Task: estimate the r2SCAN+rVV10 result for Br6 K1 Tl5 (#12).
Answer: bulk over shear modulus 3.06, longitudinal sound speed 2.26 km/s, transverse sound speed 1.08 km/s, mean sound speed 1.21 km/s, Debye temperature 109 K and minimum lattice thermal conductivity 0.23 W/(m K)

Q: What does DFT-r2SCAN give for Bi1 Cr2 Na1 O8 (#119)?
A: The field gradient Vzz (Na) is 0.52 ×10²¹ V/m², the field gradient's asymmetry (Na) is 0.00, the quadrupole coupling size (Na) is 1.31 MHz, the highest NQR line (Na) is 0.655 MHz, the field gradient Vzz (Bi) is 4.83 ×10²¹ V/m² and the field gradient's asymmetry (Bi) is 0.00.